Calculated properties

HSE06 + spin-orbit coupling run on orthorhombic Cu₃TaSe₂S₂ in Cmm2, orthorhombic, conduction electrons finished: thermopower at 300 K for a doping level of 1e+18 cm⁻³ = -630 μV/K, thermopower at 300 K for a doping level of 1e+19 cm⁻³ = -432 μV/K, thermopower at 300 K for a doping level of 1e+20 cm⁻³ = -241 μV/K, thermopower at 300 K for a doping level of 1e+21 cm⁻³ = -81 μV/K